Relaxed structures from a DFT study of Zn on Si's site near the interface of amorphous SiO2 on amorphous InGaZnO4 (model 2)

They can include metastable forms and reference structures, such as a clean host or a free molecule. Learned potentials proposed many of the starting structures, and made any amorphous part.

A periodic cell (Ga20In20O150Si34Zn21), relaxed in HSE06:
245
Lattice="11 0 0 0 11 0 0 0 26.7144" pbc="T T T"
In 8.351 5.684 0.046
In 10.959 9.035 0.045
O 6.922 1.405 0.12
Zn 8.983 1.143 0.232
O 3.511 9.024 0.158
O 7.218 3.895 0.535
Zn 10.695 3.502 0.664
O 6.726 6.863 0.715
Zn 5.853 0.087 0.922
O 6.805 9.431 0.876
O 9.72 10.537 0.983
Zn 2.64 7.541 1.242
Ga 2.531 10.479 1.176
O 9.74 7.833 1.302
O 3.965 6.246 1.711
O 9.476 2.375 1.782
Zn 2.335 2.537 1.775
O 1.429 9.139 1.85
O 4.225 10.999 1.818
O 0.986 4.045 2.058
O 9.059 5.317 2.059
O 1.626 0.826 2.208
Zn 10.707 6.555 2.326
In 8.488 9.223 2.252
Zn 10.544 0.728 2.449
In 7.886 3.424 2.602
In 5.738 6.64 2.573
O 3.511 3.329 3.008
O 1.488 6.806 2.955
In 2.855 5.249 3.205
O 6.601 2.012 3.402
O 7.463 7.63 3.435
Ga 4.561 10.253 3.5
O 8.929 10.795 3.536
O 6.758 5.066 3.635
Ga 1.623 8.568 3.662
O 3.523 8.753 3.733
Ga 8.498 5.977 3.802
O 6.361 10.184 3.769
In 0.08 3.61 3.857
Zn 4.806 2.386 4.046
Zn 1.9 0.815 4.304
O 0.139 1.636 4.253
Ga 7.368 0.656 4.419
O 9.15 4.06 4.388
O 4.445 6.253 4.415
O 10.067 6.714 4.412
O 3.858 0.613 4.527
O 0.91 9.996 4.641
O 1.541 4.649 5.101
Zn 6.896 8.671 5.109
Zn 10.078 0.079 5.158
Ga 5.737 5.142 5.322
Ga 3.719 7.708 5.452
O 8.619 1.332 5.648
O 4.569 3.657 5.611
O 1.788 7.772 5.552
O 5.031 9.005 5.959
Ga 2.769 3.624 6.143
In 0.247 6.343 6.107
O 6.641 6.719 6.122
O 8.321 9.558 6.096
O 6.17 0.957 6.26
O 2.331 1.822 6.278
In 9.015 3.233 6.395
O 7.053 4.219 6.395
In 4.325 0.046 6.531
Ga 1.096 9.488 6.479
O 10.992 10.975 6.939
O 3.959 6.682 7.031
O 9.557 5.306 7.089
Zn 7.854 0.383 7.29
Zn 6.151 2.693 7.263
Ga 7.744 5.79 7.302
O 2.699 9.886 7.275
Ga 0.874 1.498 7.418
O 10.854 3.015 7.401
Zn 5.555 7.74 7.485
O 10.878 8.333 7.458
Ga 9.055 8.836 7.575
O 2.805 4.115 7.901
O 8.046 2.271 8.137
O 1.059 6.1 8.171
O 8.22 7.387 8.322
Ga 2.957 5.95 8.356
O 4.399 0.637 8.593
Zn 10.946 4.528 8.614
O 8.37 10.113 8.78
Zn 3.314 2.502 8.879
O 5.407 3.085 8.999
O 7.18 5.261 9.045
O 5.425 8.784 9.017
O 1.632 1.456 9.098
Ga 0.651 7.819 9.232
In 3.543 9.72 9.179
O 2.556 7.76 9.553
Ga 8.607 2.697 9.812
O 4.162 5.777 9.795
Ga 8.697 6.182 9.795
Ga 5.645 4.672 9.9
Zn 9.811 10.576 10.03
O 9.485 4.389 10.131
O 0.463 9.552 10.096
O 9.953 1.506 10.205
O 10.313 7.06 10.222
In 7.012 8.976 10.285
In 5.308 1.384 10.384
Ga 0.683 1.982 10.555
O 3.711 2.644 10.852
O 1.042 3.784 10.889
O 7.358 2.161 11.104
Ga 3.666 7.09 11.12
O 7.864 7.148 11.14
O 3.448 10.569 11.055
O 6.08 10.663 11.27
O 8.697 9.743 11.519
Ga 2.743 3.895 11.674
O 5.931 4.768 11.728
O 5.285 7.898 11.802
In 1.552 10.106 11.773
Zn 10.589 4.683 11.912
O 0.928 1.1 12.141
O 2.98 5.677 12.212
In 9.652 7.959 12.204
O 2.704 8.257 12.299
In 7.599 0.397 12.443
Zn 6.924 3.409 12.661
In 6.671 6.455 12.72
In 4.387 9.655 12.715
O 10.767 6.325 12.826
Zn 1.426 7.098 13.224
O 0.322 9.042 13.345
O 6.216 1.859 13.508
O 2.62 3.44 13.454
O 10.347 3.434 13.612
O 8.075 4.714 13.568
O 8.151 7.618 13.764
O 2.457 10.468 13.822
O 8.93 0.579 13.893
In 0.993 2.125 13.92
O 5.607 10.497 14.116
In 3.458 5.15 14.222
O 5.226 6.365 14.31
Si 1.159 9.847 14.521
Si 9.183 4.064 14.58
Si 5.642 0.982 14.748
O 0.184 0.068 15.008
O 2.179 6.53 15.123
Si 9.549 10.899 15.177
O 4.196 1.504 15.266
Si 8.132 8.101 15.303
O 9.107 9.37 15.421
O 8.358 2.981 15.469
Si 5.324 7.342 15.632
O 6.561 8.342 15.641
O 9.881 4.999 15.726
O 4.009 8.267 15.711
O 1.723 2.479 15.757
O 1.443 8.93 15.818
O 6.63 1.098 16.04
O 4.029 4.015 16.016
Si 3.254 2.466 16.127
Si 2.515 7.772 16.134
O 8.541 7.045 16.426
O 9.206 0.715 16.515
Si 8.014 1.794 16.503
O 5.352 6.248 16.821
Si 9.366 5.812 17.029
Si 4.839 4.792 17.25
O 3.313 2.148 17.704
O 2.568 7.496 17.713
O 6.033 3.887 17.752
O 7.986 2.325 18.032
O 8.409 4.934 17.994
O 10.523 6.398 17.977
O 3.771 4.995 18.397
Si 7.456 3.759 18.522
O 0.802 1.364 18.636
Si 2.312 1.929 18.937
O 9.837 10.258 19.15
Si 2.419 7.841 19.291
Si 10.88 0.43 19.64
O 2.002 3.462 19.597
Si 10.619 6.803 19.565
O 0.879 7.814 19.676
O 3.056 9.277 19.67
O 3.145 0.943 19.884
Si 3.789 5.263 19.971
O 9.413 7.788 20.044
O 7.271 3.799 20.119
O 3.121 6.692 20.195
Si 9.179 9.339 20.367
O 9.932 1.42 20.535
O 2.994 3.908 20.548
O 10.701 5.506 20.454
Si 2.6 10.567 20.548
O 1.002 10.66 20.516
O 5.21 5.28 20.686
O 7.596 9.42 20.764
Zn 0.411 3.97 20.99
Si 6.43 4.441 21.348
O 9.78 10.122 21.708
Si 9.368 0.716 21.906
O 1.06 2.528 21.874
O 7.748 0.699 22.031
O 3.111 10.514 22.051
O 7.349 5.424 22.206
Si 7.201 10.152 22.178
O 5.752 3.295 22.256
O 5.615 9.991 22.311
Si 4.348 10.646 23.057
O 10.019 1.454 23.17
Si 0.508 2.13 23.292
O 8.848 7.33 23.323
O 4.788 1.144 23.438
O 9.633 4.893 23.387
Si 8.282 5.815 23.473
Si 5.231 2.669 23.633
O 7.849 9.659 23.585
O 1.408 1.109 24.173
O 3.893 3.405 24.224
O 0.518 3.425 24.267
O 0.915 5.957 24.299
Si 8.861 8.614 24.312
O 3.897 9.897 24.401
Si 10.777 4.816 24.512
O 6.403 2.838 24.749
O 3.175 7.335 24.811
O 10.278 9.136 24.811
O 7.563 5.58 24.868
Si 2.018 6.362 25.409
Si 3.977 8.63 25.387
O 5.551 8.266 25.46
O 8.13 8.15 25.714
Si 1.204 1.236 25.77
Si 3.423 3.527 25.762
O 10.2 4.856 26.045
O 2.715 4.961 25.971
O 10.789 1.82 26.27
O 2.374 2.351 26.331
Si 6.326 2.876 26.371
O 1.503 10.771 26.366
Si 6.74 8.204 26.517
O 1.268 7.15 26.599
O 4.735 3.178 26.689

A periodic cell (Ga20In20O150Si34Zn21, net moment 2 μB), relaxed in HSE06:
245
Lattice="11 0 0 0 11 0 0 0 26.7144" pbc="T T T"
In 8.375 5.652 0.042
O 6.941 1.377 0.113
O 3.531 9.046 0.135
In 10.999 9.026 0.071
Zn 9.002 1.128 0.222
O 7.228 3.868 0.524
Zn 10.714 3.484 0.657
O 6.74 6.837 0.717
Zn 5.872 0.063 0.922
O 6.82 9.405 0.904
O 9.742 10.532 0.992
Zn 2.678 7.553 1.235
Ga 2.552 10.493 1.167
O 9.785 7.832 1.334
O 3.989 6.255 1.719
O 9.491 2.365 1.776
Zn 2.346 2.547 1.765
O 1.47 9.14 1.85
O 4.244 10.998 1.822
O 0.992 4.049 2.057
O 9.071 5.304 2.051
O 1.642 0.835 2.205
Zn 10.74 6.529 2.33
In 8.518 9.213 2.261
Zn 10.557 0.729 2.45
In 7.897 3.413 2.594
In 5.762 6.641 2.579
O 3.525 3.335 3
O 1.515 6.808 2.963
In 2.879 5.256 3.212
O 6.61 2.009 3.402
O 7.483 7.625 3.445
Ga 4.571 10.259 3.507
O 8.941 10.793 3.54
O 6.772 5.061 3.641
Ga 1.645 8.568 3.665
Ga 8.514 5.968 3.798
O 3.541 8.757 3.754
O 6.367 10.181 3.788
In 0.096 3.61 3.86
Zn 4.815 2.39 4.048
Zn 1.911 0.813 4.297
O 0.153 1.635 4.256
Ga 7.381 0.651 4.412
O 9.159 4.051 4.382
O 4.461 6.26 4.427
O 10.088 6.692 4.405
O 3.865 0.619 4.532
O 0.922 9.995 4.64
O 1.552 4.649 5.106
Zn 6.897 8.666 5.12
Zn 10.088 0.084 5.161
Ga 5.75 5.146 5.329
Ga 3.732 7.713 5.47
O 8.62 1.33 5.648
O 4.576 3.662 5.611
O 1.8 7.774 5.561
O 5.042 9.009 5.99
In 0.259 6.347 6.107
O 6.648 6.723 6.14
O 8.323 9.558 6.098
Ga 2.781 3.631 6.152
O 6.164 0.967 6.278
O 2.348 1.827 6.289
In 9.013 3.236 6.386
O 7.054 4.225 6.411
In 4.32 0.059 6.543
Ga 1.103 9.49 6.482
O 0.003 10.981 6.94
O 9.555 5.314 7.089
O 3.964 6.685 7.051
Zn 7.848 0.387 7.285
Zn 6.149 2.699 7.282
Ga 7.744 5.791 7.324
O 2.704 9.884 7.285
Ga 0.883 1.508 7.417
O 10.854 3.022 7.389
O 10.875 8.331 7.446
Zn 5.562 7.739 7.508
Ga 9.057 8.834 7.573
O 2.811 4.128 7.909
O 8.049 2.283 8.128
O 1.053 6.106 8.178
O 8.217 7.397 8.345
Ga 2.956 5.962 8.377
O 4.401 0.622 8.615
Zn 10.921 4.543 8.595
O 8.375 10.121 8.774
Zn 3.321 2.521 8.895
O 5.4 3.079 9.02
O 1.634 1.484 9.099
O 7.175 5.27 9.071
O 5.421 8.736 9.074
Ga 0.648 7.823 9.231
In 3.549 9.704 9.191
O 2.556 7.745 9.56
Ga 8.604 2.718 9.799
O 4.147 5.762 9.83
Ga 8.687 6.205 9.827
Ga 5.641 4.667 9.925
O 0.501 9.587 10.025
Zn 9.839 10.586 9.997
O 9.486 4.408 10.13
O 9.948 1.52 10.193
O 10.301 7.1 10.243
In 7.045 8.998 10.278
In 5.282 1.363 10.418
Ga 0.675 2.008 10.547
O 3.701 2.646 10.876
O 1.038 3.798 10.924
O 7.363 2.185 11.089
O 3.474 10.556 11.075
Ga 3.663 7.078 11.15
O 7.845 7.165 11.18
O 6.107 10.656 11.281
O 8.726 9.76 11.503
Ga 2.738 3.896 11.707
In 1.546 10.119 11.733
O 5.923 4.769 11.752
Zn 10.564 4.686 11.922
O 5.244 7.861 11.914
O 0.906 1.107 12.121
In 9.625 7.97 12.249
O 2.977 5.673 12.263
O 2.652 8.258 12.285
In 7.656 0.431 12.389
Zn 6.933 3.412 12.667
O 10.729 6.323 12.848
In 6.658 6.445 12.774
In 4.35 9.631 12.773
Zn 1.429 7.029 13.167
O 0.249 9.102 13.269
O 6.228 1.823 13.45
O 2.602 3.427 13.485
O 10.333 3.458 13.633
O 8.083 4.745 13.554
O 8.12 7.615 13.837
O 2.401 10.493 13.795
O 8.928 0.671 13.882
In 0.949 2.114 13.906
O 5.553 10.481 14.175
In 3.465 5.098 14.285
O 5.286 6.197 14.447
Si 1.087 9.868 14.458
Si 9.169 4.098 14.593
Si 5.624 0.996 14.71
O 0.131 0.071 15.014
O 4.186 1.617 15.135
O 2.145 6.498 15.069
Si 9.493 10.964 15.177
Si 8.125 8.104 15.377
O 8.966 9.467 15.407
O 8.293 3.034 15.451
O 3.997 8.243 15.541
Si 5.264 7.245 15.716
O 1.386 8.904 15.707
O 1.659 2.423 15.755
O 9.862 5.005 15.769
O 6.56 8.161 15.822
O 6.58 1.145 16.022
Si 2.495 7.785 16
Si 3.199 2.423 16.092
O 3.838 4.014 16.204
O 9.159 0.788 16.515
Si 7.954 1.854 16.492
O 8.777 7.179 16.508
O 4.992 6.269 16.982
Si 9.402 5.826 17.089
Si 4.604 4.784 17.476
O 3.295 1.866 17.601
O 2.541 7.58 17.579
O 5.921 3.985 17.851
O 7.896 2.406 18.005
O 8.318 5.021 17.977
O 10.589 6.247 18.111
O 0.73 0.977 18.448
Si 7.383 3.832 18.533
Si 2.144 1.759 18.706
O 3.618 4.83 18.744
O 1.532 3.289 18.989
Si 2.62 8.028 19.124
O 9.84 9.977 19.198
O 3.01 9.565 19.384
Si 10.843 0.209 19.6
Si 10.868 6.749 19.631
O 1.167 7.678 19.718
O 2.964 1.122 19.928
O 3.743 7.175 19.876
O 7.309 3.829 20.136
Si 3.828 5.603 20.191
O 9.655 7.604 20.266
O 9.906 1.255 20.418
Si 9.252 9.146 20.505
Si 2.573 10.665 20.505
O 0.092 5.441 20.596
O 0.976 10.578 20.573
O 5.313 5.361 20.713
O 7.672 9.17 20.887
Zn 1.259 4.006 20.981
O 2.741 5.104 21.246
Si 6.471 4.467 21.371
Si 9.383 0.651 21.845
O 1.18 2.373 21.792
O 9.816 10.044 21.774
O 3.2 10.48 21.947
O 7.763 0.587 21.955
O 7.399 5.433 22.23
Si 7.245 10.046 22.214
O 5.775 3.307 22.251
O 5.659 9.894 22.32
Si 4.393 10.604 23.009
O 10.037 1.466 23.056
Si 0.547 2.091 23.203
O 4.845 1.106 23.365
O 9.658 4.913 23.389
O 8.871 7.347 23.354
Si 8.315 5.825 23.498
Si 5.256 2.637 23.608
O 7.876 9.671 23.663
O 1.386 1.069 24.149
O 0.56 3.413 24.146
O 3.905 3.338 24.208
O 0.951 5.942 24.307
O 3.898 9.874 24.349
Si 8.896 8.614 24.362
Si 10.82 4.79 24.482
O 6.419 2.803 24.737
O 3.216 7.318 24.82
O 10.316 9.132 24.846
O 7.577 5.581 24.881
Si 2.056 6.343 25.411
Si 4.004 8.632 25.37
O 5.584 8.29 25.464
Si 1.194 1.224 25.741
Si 3.439 3.493 25.742
O 8.168 8.132 25.759
O 10.235 4.809 26.017
O 2.759 4.938 25.957
O 10.782 1.821 26.231
O 2.366 2.339 26.307
Si 6.34 2.844 26.36
O 1.505 10.774 26.369
Si 6.762 8.187 26.533
O 1.309 7.128 26.607
O 4.746 3.133 26.675

A periodic cell (Ga20In20O150Si34Zn21, charge -2), relaxed in HSE06:
245
Lattice="11 0 0 0 11 0 0 0 26.7144" pbc="T T T"
O 6.941 1.388 0.114
In 0.011 9.06 0.07
O 3.56 9.089 0.139
Zn 9.004 1.153 0.207
O 7.23 3.869 0.516
Zn 10.729 3.501 0.644
O 6.754 6.838 0.718
Zn 5.865 0.052 0.874
O 6.826 9.404 0.911
O 9.741 10.565 1.003
Zn 2.702 7.594 1.219
Ga 2.566 10.528 1.16
O 9.826 7.888 1.377
Zn 2.36 2.573 1.734
O 3.995 6.287 1.724
O 4.259 0.033 1.826
O 9.502 2.395 1.789
O 1.498 9.171 1.856
O 9.07 5.335 2.04
O 1.002 4.082 2.06
O 1.659 0.864 2.221
Zn 10.759 6.528 2.3
In 8.527 9.243 2.262
Zn 10.57 0.757 2.436
In 7.897 3.437 2.58
In 5.774 6.664 2.571
O 3.52 3.35 3.003
O 1.519 6.829 2.968
In 2.877 5.274 3.197
O 6.618 2.041 3.423
O 7.488 7.647 3.447
Ga 4.579 10.282 3.503
O 8.941 10.819 3.549
O 6.776 5.082 3.632
Ga 1.653 8.586 3.66
In 0.093 3.624 3.846
Ga 8.526 5.992 3.783
O 3.553 8.778 3.76
O 6.372 10.202 3.799
Zn 4.814 2.405 4.044
Zn 1.919 0.835 4.294
O 0.155 1.653 4.26
Ga 7.387 0.674 4.421
O 9.162 4.069 4.38
O 4.461 6.272 4.425
O 10.094 6.707 4.413
O 3.874 0.633 4.542
O 0.934 10.011 4.642
O 1.549 4.664 5.105
Zn 6.904 8.684 5.12
Zn 10.095 0.102 5.158
Ga 5.754 5.158 5.316
Ga 3.737 7.724 5.469
O 4.578 3.678 5.609
O 1.806 7.788 5.565
O 8.629 1.349 5.66
O 5.048 9.019 5.993
Ga 2.78 3.652 6.149
In 0.26 6.354 6.112
O 6.646 6.735 6.128
O 8.333 9.572 6.096
O 6.173 0.976 6.283
O 2.348 1.847 6.285
In 9.027 3.256 6.39
O 7.061 4.237 6.393
Ga 1.111 9.501 6.483
In 4.331 0.061 6.553
O 0.011 10.996 6.933
O 9.558 5.321 7.091
O 3.964 6.697 7.051
Zn 7.859 0.406 7.298
Zn 6.159 2.716 7.271
Ga 7.751 5.807 7.307
O 2.708 9.897 7.296
Ga 0.886 1.521 7.418
O 10.865 3.039 7.401
O 10.878 8.346 7.444
Zn 5.567 7.745 7.507
Ga 9.059 8.853 7.579
O 2.813 4.148 7.905
O 8.05 2.304 8.129
O 1.049 6.115 8.178
O 8.214 7.408 8.325
Ga 2.951 5.986 8.382
O 4.404 0.637 8.62
Zn 10.945 4.542 8.641
O 8.371 10.135 8.774
Zn 3.323 2.533 8.884
O 5.4 3.102 9
O 7.164 5.289 9.043
O 1.646 1.484 9.093
O 5.415 8.755 9.059
Ga 0.638 7.84 9.235
In 3.548 9.724 9.214
O 2.544 7.757 9.561
Ga 8.604 2.718 9.81
O 4.14 5.78 9.832
Ga 8.674 6.212 9.819
Ga 5.639 4.687 9.91
O 0.475 9.598 10.03
Zn 9.804 10.596 10.039
O 9.469 4.416 10.133
O 9.963 1.53 10.164
O 10.282 7.112 10.223
In 7.013 8.998 10.302
In 5.299 1.407 10.417
Ga 0.687 2.008 10.544
O 3.7 2.674 10.853
O 1.03 3.819 10.863
O 7.362 2.181 11.09
O 3.442 10.547 11.099
Ga 3.647 7.081 11.176
O 7.821 7.16 11.164
O 6.085 10.679 11.243
O 8.689 9.754 11.512
Ga 2.728 3.928 11.684
O 5.945 4.771 11.722
In 1.512 10.111 11.752
Zn 10.555 4.663 11.941
O 5.231 7.894 11.9
O 0.899 1.112 12.118
O 2.985 5.678 12.281
In 9.613 7.965 12.253
O 2.623 8.248 12.297
In 7.568 0.4 12.454
Zn 6.958 3.428 12.666
O 10.739 6.326 12.813
In 6.631 6.446 12.775
In 4.284 9.618 12.83
Zn 1.439 6.994 13.222
O 0.227 9.104 13.264
O 6.195 1.868 13.438
O 2.555 3.427 13.431
O 10.321 3.455 13.611
O 8.085 4.751 13.555
O 8.101 7.617 13.794
O 2.381 10.468 13.814
O 8.927 0.627 13.861
In 0.94 2.106 13.921
O 5.566 10.535 14.116
In 3.423 5.022 14.365
O 5.228 6.198 14.393
Si 1.063 9.839 14.482
Si 9.173 4.103 14.604
Si 5.582 1.045 14.706
O 0.114 0.053 15.017
O 4.14 1.641 15.104
O 2.118 6.461 15.094
Si 9.474 10.93 15.176
Si 8.08 8.084 15.348
O 8.317 3.007 15.436
O 8.965 9.422 15.383
O 3.939 8.222 15.525
O 1.653 2.498 15.725
O 9.868 5.024 15.748
Si 5.225 7.241 15.677
O 6.497 8.205 15.704
O 1.342 8.847 15.703
O 6.554 1.175 15.999
Si 2.458 7.744 16.059
Si 3.169 2.388 16.165
O 3.846 3.981 16.245
O 9.11 0.742 16.5
Si 7.943 1.848 16.496
O 8.633 7.1 16.458
O 5.028 6.252 16.922
Si 9.403 5.832 17.098
Si 4.643 4.784 17.505
O 3.239 1.684 17.575
O 2.534 7.55 17.621
O 5.979 3.971 17.785
O 7.904 2.373 18.006
O 8.357 4.973 17.968
O 10.546 6.379 18.061
O 0.759 0.79 18.412
Si 7.409 3.811 18.537
Si 2.059 1.808 18.735
O 3.73 4.893 18.77
O 1.541 3.255 18.917
Si 2.539 7.961 19.209
O 9.812 9.96 19.223
O 2.934 9.51 19.414
Si 10.859 0.17 19.595
Si 10.784 6.624 19.698
O 1.084 7.61 19.752
O 2.929 1.093 19.925
O 3.683 7.154 19.969
O 7.305 3.79 20.133
Si 3.844 5.568 20.282
O 9.59 7.593 20.29
O 9.914 1.223 20.421
O 10.848 5.3 20.503
Si 9.24 9.126 20.522
Si 2.531 10.657 20.496
Zn 1.264 4.029 20.673
O 5.416 5.467 20.672
O 0.937 10.559 20.653
O 7.649 9.203 20.904
Si 6.492 4.512 21.34
O 2.863 4.942 21.301
O 1.224 2.458 21.802
O 9.78 10.02 21.822
Si 9.425 0.65 21.858
O 3.194 10.457 21.944
O 7.797 0.617 22.021
O 7.456 5.436 22.214
Si 7.265 10.079 22.232
O 5.783 3.373 22.255
O 5.676 9.953 22.356
Si 4.377 10.646 22.985
O 10.086 1.463 23.073
Si 0.594 2.134 23.166
O 4.796 1.16 23.348
O 9.662 4.883 23.442
O 8.926 7.338 23.39
Si 8.345 5.821 23.482
Si 5.233 2.684 23.576
O 7.854 9.652 23.699
O 1.414 1.091 24.151
O 0.578 3.392 24.234
O 3.906 3.391 24.225
O 0.958 5.958 24.331
Si 8.911 8.622 24.362
O 3.922 9.924 24.363
Si 10.85 4.783 24.488
O 6.395 2.808 24.732
O 3.222 7.355 24.843
O 7.559 5.599 24.858
O 10.317 9.171 24.867
Si 2.065 6.368 25.417
Si 4.02 8.674 25.361
O 5.596 8.303 25.475
Si 1.198 1.256 25.722
Si 3.441 3.526 25.746
O 8.2 8.126 25.781
O 10.257 4.841 26.042
O 2.77 4.973 25.995
O 10.789 1.824 26.27
O 2.367 2.371 26.33
Si 6.329 2.852 26.344
O 1.509 10.809 26.38
Si 6.782 8.187 26.528
O 1.32 7.16 26.621
O 4.743 3.153 26.693
In 8.374 5.642 26.71

A periodic cell (Ga20In20O150Si34Zn21, charge -1, net moment 1 μB), relaxed in HSE06:
245
Lattice="11 0 0 0 11 0 0 0 26.7144" pbc="T T T"
In 8.37 5.644 0.03
O 6.945 1.381 0.143
In 0.002 9.033 0.077
O 3.534 9.056 0.122
Zn 9.002 1.137 0.232
O 7.221 3.872 0.549
Zn 10.718 3.493 0.651
O 6.741 6.832 0.724
Zn 5.869 0.051 0.91
O 6.819 9.398 0.911
O 9.74 10.541 1.005
Zn 2.689 7.562 1.226
Ga 2.556 10.498 1.165
O 9.801 7.855 1.36
O 3.991 6.263 1.724
O 9.5 2.38 1.796
Zn 2.35 2.55 1.754
O 4.248 10.998 1.825
O 1.486 9.142 1.856
O 0.999 4.058 2.056
O 9.075 5.319 2.053
O 1.651 0.838 2.217
Zn 10.749 6.527 2.321
In 8.52 9.225 2.268
Zn 10.564 0.736 2.45
In 7.902 3.422 2.605
In 5.766 6.647 2.582
O 3.518 3.333 3.009
O 1.516 6.809 2.972
In 2.877 5.258 3.207
O 6.614 2.022 3.423
O 7.484 7.634 3.45
Ga 4.576 10.262 3.509
O 6.777 5.07 3.643
O 8.94 10.803 3.551
Ga 1.651 8.568 3.667
Ga 8.522 5.982 3.796
O 3.549 8.759 3.76
O 6.371 10.188 3.794
In 0.096 3.611 3.851
Zn 4.815 2.394 4.051
Zn 1.918 0.818 4.298
O 0.158 1.639 4.263
Ga 7.382 0.66 4.429
O 9.167 4.061 4.388
O 4.462 6.26 4.429
O 10.09 6.705 4.416
O 3.873 0.619 4.539
O 0.931 9.997 4.643
O 1.551 4.653 5.106
Zn 6.904 8.673 5.123
Zn 10.092 0.088 5.163
Ga 5.755 5.149 5.329
Ga 3.738 7.714 5.473
O 4.581 3.667 5.614
O 1.807 7.776 5.568
O 8.631 1.34 5.658
O 5.049 9.011 5.994
In 0.26 6.347 6.114
O 6.652 6.729 6.136
O 8.331 9.566 6.1
Ga 2.782 3.64 6.15
O 6.176 0.966 6.277
O 2.352 1.835 6.285
In 9.029 3.246 6.395
O 7.062 4.23 6.404
In 4.332 0.055 6.548
Ga 1.111 9.492 6.484
O 0.011 10.986 6.937
O 9.563 5.315 7.096
O 3.972 6.689 7.054
Zn 7.862 0.398 7.297
Zn 6.159 2.705 7.275
Ga 7.753 5.798 7.316
O 2.711 9.889 7.292
Ga 0.889 1.512 7.414
O 10.867 3.03 7.404
O 10.88 8.338 7.447
Zn 5.572 7.741 7.512
Ga 9.062 8.844 7.579
O 2.814 4.138 7.906
O 8.051 2.295 8.128
O 1.058 6.113 8.182
O 8.22 7.402 8.334
Ga 2.959 5.973 8.38
O 4.412 0.628 8.616
Zn 10.951 4.539 8.633
O 8.376 10.127 8.778
Zn 3.331 2.524 8.883
O 5.404 3.088 9.008
O 1.651 1.478 9.091
O 7.173 5.282 9.056
O 5.423 8.745 9.071
Ga 0.649 7.833 9.234
In 3.553 9.717 9.204
O 2.558 7.755 9.563
Ga 8.606 2.723 9.803
O 4.148 5.771 9.831
Ga 8.685 6.212 9.823
Ga 5.644 4.676 9.914
O 0.495 9.595 10.025
Zn 9.827 10.593 10.019
O 9.477 4.416 10.135
O 9.958 1.529 10.165
O 10.297 7.109 10.234
In 7.03 9.002 10.3
In 5.289 1.384 10.424
Ga 0.684 2.014 10.529
O 3.701 2.666 10.858
O 1.032 3.821 10.862
O 7.367 2.186 11.086
O 3.471 10.561 11.087
Ga 3.668 7.088 11.162
O 7.842 7.168 11.175
O 6.103 10.672 11.272
O 8.715 9.762 11.512
Ga 2.731 3.929 11.672
O 5.941 4.772 11.731
In 1.538 10.124 11.737
Zn 10.562 4.68 11.928
O 5.25 7.884 11.911
O 0.896 1.115 12.102
O 2.986 5.687 12.265
In 9.629 7.972 12.253
O 2.649 8.266 12.291
In 7.629 0.427 12.419
Zn 6.948 3.424 12.664
O 10.748 6.329 12.828
In 6.659 6.444 12.774
In 4.323 9.632 12.81
Zn 1.447 7.018 13.186
O 0.24 9.115 13.259
O 6.227 1.844 13.438
O 2.554 3.442 13.428
O 10.317 3.471 13.615
O 8.078 4.756 13.56
O 8.136 7.6 13.827
O 2.384 10.503 13.796
O 8.939 0.681 13.873
In 0.93 2.116 13.89
O 5.554 10.518 14.162
In 3.438 5.05 14.315
O 5.269 6.174 14.408
Si 1.072 9.87 14.464
Si 9.167 4.109 14.602
Si 5.6 1.038 14.705
O 0.117 0.068 15.022
O 4.161 1.673 15.073
O 2.149 6.491 15.076
Si 9.479 10.968 15.181
O 8.301 3.033 15.45
Si 8.133 8.091 15.371
O 8.948 9.47 15.379
O 3.998 8.245 15.465
O 1.636 2.473 15.707
Si 5.255 7.233 15.67
O 1.381 8.885 15.689
O 9.859 5.02 15.767
O 6.557 8.141 15.777
O 6.549 1.188 16.018
Si 2.511 7.79 15.994
Si 3.16 2.39 16.109
O 3.798 3.998 16.229
O 9.115 0.776 16.517
Si 7.935 1.869 16.504
O 8.79 7.186 16.507
O 4.973 6.269 16.929
Si 9.418 5.832 17.109
O 3.232 1.688 17.528
Si 4.592 4.792 17.468
O 2.618 7.624 17.567
O 5.928 3.99 17.766
O 7.886 2.423 18.014
O 8.305 5.036 17.968
O 10.59 6.241 18.134
O 0.759 0.714 18.354
Si 7.357 3.856 18.514
Si 2.025 1.772 18.64
O 1.448 3.211 18.828
O 3.691 4.891 18.765
Si 2.622 8.082 19.121
O 9.836 9.872 19.226
O 3.054 9.603 19.379
Si 10.88 0.097 19.56
O 1.139 7.767 19.633
Si 10.923 6.716 19.667
O 2.891 1.168 19.892
O 3.698 7.208 19.924
O 7.203 3.893 20.109
Si 3.759 5.632 20.218
O 9.68 7.526 20.337
O 9.951 1.17 20.379
Si 9.276 9.066 20.549
Si 2.574 10.717 20.477
Zn 1.213 3.793 20.602
O 0.249 5.465 20.627
O 0.986 10.521 20.608
O 5.184 5.369 20.889
O 7.69 9.104 20.929
O 2.584 5.119 21.194
Si 6.414 4.482 21.397
Si 9.435 0.607 21.817
O 1.256 2.393 21.83
O 9.827 9.987 21.812
O 7.807 0.557 21.935
O 3.238 10.544 21.917
O 7.382 5.433 22.234
Si 7.272 10.03 22.219
O 5.809 3.268 22.276
O 5.683 9.898 22.325
O 10.066 1.449 23.025
Si 4.406 10.605 22.993
Si 0.571 2.098 23.186
O 4.876 1.083 23.437
O 9.636 4.901 23.407
O 8.867 7.339 23.373
Si 8.301 5.82 23.498
Si 5.274 2.62 23.631
O 7.872 9.671 23.693
O 1.383 1.063 24.162
O 3.923 3.333 24.225
O 0.532 3.382 24.196
O 0.944 5.929 24.324
O 3.888 9.84 24.314
Si 8.898 8.611 24.37
Si 10.813 4.775 24.477
O 6.43 2.808 24.768
O 3.219 7.298 24.84
O 7.551 5.584 24.882
O 10.319 9.125 24.861
Si 2.05 6.328 25.421
Si 4.003 8.626 25.357
O 5.586 8.287 25.47
Si 1.186 1.225 25.742
Si 3.441 3.483 25.75
O 8.178 8.123 25.777
O 10.225 4.815 26.024
O 2.756 4.925 25.975
O 10.781 1.815 26.267
O 2.367 2.331 26.323
Si 6.337 2.844 26.383
O 1.494 10.775 26.382
Si 6.765 8.181 26.535
O 1.31 7.119 26.622
O 4.742 3.126 26.699
